Q: What does PBEsol on HSE06 geometries give for Ge on a lattice site complexed with Zn on a lattice site (GeSi–ZnSi) in Si (silicon) (charge 0, spin 1, about Cs symmetry, nucleus: Si with 1 Zn at 2.33 Å and 3 Si at 2.34 Å, 3.98 Å from the atom with the most spin) (remark: the ground state is unsure)?
A: The ∫(ρ↑ − ρ↓) dV over the atom's Voronoi cell is 0.019 electrons.